Formula, Case, Functional, Remark, Activation barrier from the adsorbed reactant [eV]
the reaction CH3CH2I* → CH2CH2I* + H* on Mo(110) precovered with 5.3 I per nm², 1.12 nm² cell, rev-vdW-DF2, "this method missed its lab check on clean surfaces' barriers; the barrier may be too high, as the path starts above the reactants' lowest state; the saddle is mainly another motion than the bond's breaking; further bonds break past the saddle", 0.55